First-principles data

MoVS2Se2 (P-6m2), neutral Se-on-S antisite, 24-atom cell
functional: HSE
density of states within about 0.4 eV of the Fermi energy: 0.144 states/eV per atom
spin polarization near the Fermi level: 24.49 %
M_tot per cell: 4.077 μB
maximum local spin moment: 1.192 μB

NbPt7 (C2/m), Nb_Pt^{×} (next to 12 Pt), supercell size: 32 atoms
functional: GGA-PBEsol
density of states within about 0.4 eV of the Fermi energy: 0.719 states/eV per atom

Ir5Ti6W (Cmmm), V_Ir^{×} (site 3 of 3), supercell size: 36 atoms
functional: r²SCAN+SOC
density of states within about 0.4 eV of the Fermi energy: 0.690 states/eV per atom

ScRhGaAl4 (P4/mmm)
functional: r²SCAN+SOC
density of states within about 0.4 eV of the Fermi energy: 0.265 states/eV per atom